## bare monoclinic-phase HfO2 (001) substrate, surface Hf atom (bonded to 4 O, and to O of the adsorbate; 0.8 Å below the adsorbate-free surface's top heavy atom) beside intact adsorbed CO, areal coverage of 0.95 per square nanometer
HSE06 ΔSCF on r2SCAN+rVV10 geometries results
remark: its lab check passed, but had no case like this; the surface is metastable, as it has a lower form; its calibration, in a metal, may not carry over; a bond of the surface opens; less sure for a transition metal in a compound
Hf 4f7/2 core-level binding energy (CLBE, from the surface's pre-adsorption vacuum level, aligned to one measured peak): 22.21 eV